Simulation summary

orthorhombic CdHgS2 in Pna2_1, no. 33, (1 0 0) slab, 3.6 Å slab / HSE06 / ionization energy: 6.07 eV